Computed values

compound  symmetry  system  functional  remark  result
WAl₂(100) surface  Cmmm, no. 65  5.5 Å thick layer  optB88-vdW  -  work function 4.30 eV
Ga3PAs2  Imm2  -  GLLB-SC  -  computed smallest direct gap 1.621 eV
Ge₂N₂O(010) surface  Cmc2₁, no. 36  8.8 Å thick layer  GGA-PBEsol  doubtful: it includes the strain energy of another functional's geometry  surface energy 1.57 J/m²
InSn(110) surface  P4/mmm, no. 123  11.7 Å thick layer  LDA  -  density of states within about 0.2 eV of the Fermi level 0.507 states/eV per atom